First-principles data

trigonal WMo$_2$ in P$\bar{3}$m1, trigonal, +1.5% uniaxial strain along [0001] by EAM (force field) (remark: without LO-TO splitting) => highest-frequency Γ mode without LO–TO splitting 255 1/cm